Computed values

- As1 Ca1 P1 (space group Pna2$_1$): DFT-PBEsol hole mass (harmonic mean over directions) 1.519 m_e
- C$_{20}$H$_8$I$_2$Mn$_2$O$_8$S$_2$ (space group P$\bar{1}$): r2SCAN+rVV10 (remark: doubtful) hole mass (harmonic mean over directions) 3.332 m_e
- FrAgSnCl2F4 (space group C2): DFT-HSE06 (remark: doubtful) hole mass (harmonic mean over directions) 5.689 m_e
- B6 N1 P5 (space group Pmm2), -3% biaxial strain parallel to (001): GFN1-xTB (tight binding) hole mass (harmonic mean over directions) 0.274 m_e, energy relative to the unstrained cell 24.42 meV/atom, mean in-plane stress, positive in tension -12.53 GPa
- elemental sulfur (space group P3$_2$21), at p = 1 GPa: GLLB-SC hole mass (harmonic mean over directions) 1.627 m_e
- Pb7 Se3 Te4 (space group R$\bar{3}$m), uniaxial [0001] strain of +1.6%: vdW-DF2 hole mass (harmonic mean over directions) 0.131 m_e
- Pb5S2SeTe2 (space group R-3m): DFT-r2SCAN hole mass (harmonic mean over directions) 0.149 m_e
- Al6 S1 Se5 (space group P3m1), +3% biaxial strain parallel to (0001): rev-vdW-DF2 hole mass (harmonic mean over directions) 0.372 m_e, energy relative to the unstrained cell 14.32 meV/atom, mean in-plane stress, positive in tension 3.032 GPa
- CaB2Se4 (space group I4/m), on the lattice of CaB2S4: DFT-PBEsol hole mass (harmonic mean over directions) 0.574 m_e
- La1 Mn1 O6 Sb1 (space group P312): rVV10+U (remark: doubtful) hole mass (harmonic mean over directions) 2.215 m_e
- Mg1 S2 Se1 Te1 Zn3 (space group Pm): DFT-r2SCAN hole mass (harmonic mean over directions) 0.364 m_e
- tin(IV) oxide (space group Fd$\bar{3}$m), [110], [001] shear strain component = +3%: DFT-PBEsol (remark: doubtful) hole mass (harmonic mean over directions) 3.226 m_e